According to MACE-MPA-0 (machine-learned potential), intermetallic Mo6PtAl in Pm-3 has a softest optical mode frequency at q = 0 (negative if unstable) of 66.26 1/cm. At the optB88-vdW level, YCd3 in Fm-3m shows a softest optical mode frequency at q = 0 (negative if unstable) of 95.98 1/cm. According to LDA, molybdenum tungsten sulfide (MoWS4) in P-6m2 (biaxially strained by -2% in the (0001) plane) has a softest optical mode frequency at q = 0 (negative if unstable) of 33.92 1/cm. According to MACE-MPA-0 (machine-learned potential), hexagonal close-packed elemental ruthenium has a softest optical mode frequency at q = 0 (negative if unstable) of 180.2 1/cm. At the PBE level, RbTe2O6 in Fd-3m shows a softest optical mode frequency at q = 0 (negative if unstable) of 37.84 1/cm. At the PBE level, scandium gallium nitride (ScGaN2) in R-3m (+1% equibiaxial strain in (0001), other strain components zero) shows a softest optical mode frequency at q = 0 (negative if unstable) of 117.3 1/cm and a mean clamped-ion dielectric constant of 9.223. According to PET-MAD-S 1.6 (machine-learned potential), cesium potassium calcium phosphide (CsKCa2P2) in Pmmm has a softest optical mode frequency at q = 0 (negative if unstable) of 26.86 1/cm. According to MACE-MPA-0 (machine-learned potential), PbZnTe2 in R3m has a softest optical mode frequency at q = 0 (negative if unstable) of 15.53 1/cm. According to PET-OMat-S+D3(BJ) (machine-learned potential), indium gallium selenide (InGaSe2) in R3m (biaxially strained by +1% in the (0001) plane) has a softest optical mode frequency at q = 0 (negative if unstable) of 40.44 1/cm. According to MACE-MPA-0+D3(BJ) (machine-learned potential), indium gallium aluminum nitride (In3GaAlN5) in R3m has a softest optical mode frequency at q = 0 (negative if unstable) of 52.65 1/cm. At the PBE level, CdZnSSe in Pmm2 (biaxially strained by +1% in the (010) plane) shows a softest optical mode frequency at q = 0 (negative if unstable) of 61.21 1/cm. According to PBEsol+D4, tetragonal SrC2 in I4/mmm (+3% uniaxial strain along [110]) has a softest optical mode frequency at q = 0 (negative if unstable) of 153.7 1/cm. At the PET-OMat-S+D3(BJ) (machine-learned potential) level, trigonal tellurium in P3_121 shows a softest optical mode frequency at q = 0 (negative if unstable) of 81.22 1/cm. According to PBEsol, B2Te5 in I4/m has a softest optical mode frequency at q = 0 (negative if unstable) of 85.18 1/cm. According to PBEsol, SnSi7 in Amm2 (+2% biaxial strain in the (001) plane) (remark: doubtful: differences from other cells or methods may come from unequal k-meshes, smearings or other settings) has a softest optical mode frequency at q = 0 (negative if unstable) of 58.41 1/cm. At the MACE-MPA-0+D3(BJ) (machine-learned potential) level, 2H-WSe2 in P63/mmc (+1.6% uniaxial strain along [1-100], other dimensions held) shows a softest optical mode frequency at q = 0 (negative if unstable) of 20.20 1/cm.